Crystal	Space group	System	Functional	Remark	Result
amorphous Al2O3 film on amorphous SiO2	-	Al atom (bonded to 1 H at 1.61 Å and 3 O at 1.72 to 1.83 Å; bonded to the added H; 2.4 Å into the amorphous Al2O3 from the interface) at an O vacancy with added 2 H (charge 0; 0.8 Å into the amorphous Al2O3 from the interface) in a stack	PBEsol ΔSCF on HSE06 geometries	atoms' shifts narrowly missed their lab check; one small model of the interface; the frozen core made Al's shifts 12% off in test molecules	EB(Al 2p, with defect) − EB(Al 2p, same atom without defect) 0.45 eV; initial-state contribution to the Al 2p core-level shift relative to the same atom without the defect 0.71 eV; screening part of the defect-induced Al 2p core-level shift (same atom, with vs. without the defect) -0.26 eV
Al2O3/Si(001)	-	Al atom (bonded to 4 O at 1.73 to 1.86 Å; 4.3 Å from the defect's centre; 3.2 Å into the amorphous Al2O3 from the interface) at a Si dangling bond (backed by two Si and one O) (charge -1; 0.6 Å into the Si from the interface) in a stack	r2SCAN ΔSCF on HSE06 geometries	atoms' shifts narrowly missed their lab check; one small model of the interface; the frozen core made Al's shifts 12% off in test molecules	ΔEB(Al 2p) referenced to the average line position inside the a-Al2O3 layer without the defect -0.90 eV
C	Fd-3m	Al on C's site next to Al on C's site, charge 0, atom: Al with 9 C at 1.77 to 2.15 Å and 1 Al at 2.21 Å, part of the defect	PBEsol ΔSCF on r2SCAN geometries	such values missed their lab check, which had only other elements; one k-point can split like atoms by about 0.3 eV	Al 2p core-level binding energy shift relative to substitutional Al on the C site in charge state -1 4.11 eV
rhombohedral perovskite lanthanum aluminate	-	point defect Cu_Al, charge -2, atom: Al with 6 O at 1.80 to 1.93 Å, 3.9 Å from the defect	r2SCAN ΔSCF	such values missed their lab check, which had only other elements	Al 2p binding energy shift with respect to the pristine bulk -0.49 eV; Al 2p BE shift due to initial-state effects, relative to the perfect lattice -0.43 eV; final-state relaxation contribution to the Al 2p BE shift from the perfect-lattice value -0.06 eV
amorphous HfO2 film on amorphous Al2O3	-	Al atom (bonded to 5 O at 1.71 to 2.10 Å; 3.3 Å from the defect's centre; 0.9 Å into the amorphous Al2O3 from the interface) at an O vacancy with added F (charge +1; 0.1 Å into the amorphous Al2O3 from the interface) in a stack	HSE06 ΔSCF	atoms' shifts narrowly missed their lab check; one small model of the interface; includes a wider rearrangement of the stack; atoms move off their sites; the frozen core made Al's shifts 12% off in test molecules	EB(Al 2p, with defect) − EB(Al 2p, same atom without defect) 0.06 eV
amorphous Al2O3 film on amorphous InGaZnO4	-	Al atom (bonded to 4 O at 1.76 to 2.19 Å and 1 S at 2.16 Å; bonded to the added S; 3.1 Å into the amorphous Al2O3 from the interface) at an O vacancy with added S (charge 0; 5.3 Å into the amorphous Al2O3 from the interface) in a stack	r2SCAN ΔSCF on HSE06 geometries	atoms' shifts narrowly missed their lab check; one small model of the interface; the frozen core made Al's shifts 12% off in test molecules	ΔEB(Al 2p) referenced to the average line position inside the a-Al2O3 layer without the defect -0.16 eV
amorphous Al2O3 film on amorphous InGa3Zn2O8	-	Al atom (bonded to 5 O at 1.80 to 1.99 Å; 3.2 Å from the defect's centre; 0.1 Å into the amorphous InGa3Zn2O8 from the interface) at an O vacancy with added S (charge +2; 1.4 Å into the amorphous InGa3Zn2O8 from the interface) in a stack	HSE06 ΔSCF	atoms' shifts narrowly missed their lab check; one small model of the interface; includes a wider rearrangement of the stack; an unsure alignment; atoms move off their sites; the frozen core made Al's shifts 12% off in test molecules; includes this model's interface dipole	ΔEB(Al 2p) referenced to the average line position inside the a-Al2O3 layer without the defect 0.67 eV
TaN(001)/a-Al2O3/TaN(001) stack with 4.8 extra O atoms per nm²	-	Al atom (bonded to 4 O at 1.74 to 1.84 Å; 2.0 Å from the defect's centre; 4.0 Å into the amorphous Al2O3 from the electrode's outer plane) at an O vacancy (2.0 Å into the amorphous Al2O3 from the electrode's outer plane) in a stack	LAK ΔSCF on r2SCAN geometries	atoms' shifts narrowly missed their lab check; one small model of the interface; the stack has a lower, rebuilt form; includes a wider rearrangement of the stack; the frozen core made Al's shifts 12% off in test molecules	EB(Al 2p, with defect) − EB(Al 2p, same atom without defect) -0.18 eV
Al0.25Ga0.75N(0001) with an overlayer of Al2O3	-	Al atom (bonded to 1 H at 1.69 Å and 4 O at 1.80 to 1.88 Å; bonded to the added H; 1.7 Å into the amorphous Al2O3 from the interface at the Ga face (0001) of Al0.25Ga0.75N) at interstitial H (charge -1; 0.3 Å into the amorphous Al2O3 from the interface at the Ga face (0001) of Al0.25Ga0.75N) in a stack	PBEsol ΔSCF on HSE06 geometries	atoms' shifts narrowly missed their lab check; one small model of the interface; the glass has partly ordered; the frozen core made Al's shifts 12% off in test molecules; includes this model's interface dipole	Al 2p core-level shift relative to the mean binding energy inside defect-free Al0.25Ga0.75N 0.00 eV; Al 2p ΔBE (initial-state part, ref. mean BE inside Al0.25Ga0.75N without the defect) -0.43 eV; ΔEB(Al 2p), final-state component, referred to the average line inside the Al0.25Ga0.75N in the defect-free structure 0.43 eV
amorphous Al2O3 film on amorphous InGaZn4O7	-	Al atom (bonded to 4 O at 1.70 to 1.80 Å; 2.7 Å from the defect's centre; 1.4 Å into the amorphous InGaZn4O7 from the interface) at an O vacancy with added N (charge +2; spin moment 1 μB; 0.6 Å into the amorphous InGaZn4O7 from the interface) in a stack	r2SCAN ΔSCF on HSE06 geometries	atoms' shifts narrowly missed their lab check; one small model of the interface; the mean of any spin-split line; includes a wider rearrangement of the stack; the frozen core made Al's shifts 12% off in test molecules; includes this model's interface dipole	ΔEB(Al 2p) referenced to the average line position inside the a-Al2O3 layer without the defect 0.22 eV
Al2O3 on 4H-SiC(0001)	-	Al atom (bonded to 4 O at 1.71 to 1.78 Å; 3.0 Å from the defect's centre; 5.8 Å into the amorphous Al2O3 from the interface at the Si face (0001) of 4H-SiC) at an O vacancy (charge +2; 2.9 Å into the amorphous Al2O3 from the interface at the Si face (0001) of 4H-SiC) in a stack	HSE06 ΔSCF	atoms' shifts narrowly missed their lab check; one small model of the interface; includes a wider rearrangement of the stack; atoms move off their sites; the frozen core made Al's shifts 12% off in test molecules	ΔEB(Al 2p) referenced to the average line position inside the a-Al2O3 layer without the defect 0.20 eV